Calculated properties

Compound  Symmetry  Method  Energy offset between the first and second valence bands [eV]
Pt2ZrO6  P-31m  r2SCAN  0.00
orthorhombic L-cysteine (C3H7NO2S)  -  r2SCAN+rVV10  0.00
C15H17N3O2  P21  r2SCAN+rVV10  0.00
Cs4Zn2PbGe  Amm2  r2SCAN  0.59
Cs2KTlF6  Fm-3m  r2SCAN  0.00
K7O2I2Cl  I4/mmm  r2SCAN+rVV10  0.00
TlWAsO6  Ima2  r2SCAN  0.00
beta-lithium phosphate  -  r2SCAN  0.10
Ca4TiSn3Si4O20  P-1  r2SCAN  0.01
K3Nb3O6(BO3)2  P-62m  r2SCAN  0.00
TlAlGeS3  P21/m  r2SCAN  1.11
Bi2(SeO3)2(SeO4)  C2/c  r2SCAN  0.00
RbGa2P5O16  Pc  r2SCAN  0.00
ordered Hg0.5Zn0.5Se  I-42d  r2SCAN+rVV10  0.00
Hg3GeO4  P1  r2SCAN+rVV10  0.43
BiHfZrO6  Cmm2  r2SCAN  1.13
C30H34P2S2  P1  r2SCAN+rVV10  0.38
TlCaBr3 (thallium calcium bromide)  Cmcm  r2SCAN+rVV10  0.03
C4H22Cl3O10Pr  P-1  r2SCAN+rVV10  0.11
Mg3BN3  P4/mmm  r2SCAN  1.67
AcHCl2  P21/m  r2SCAN  0.30
C5H6BiCl4N  Cc  r2SCAN+rVV10  0.00
TlIn2Br2Cl  I4/mmm  r2SCAN+rVV10  0.31
orthorhombic indium molybdate  -  r2SCAN  0.00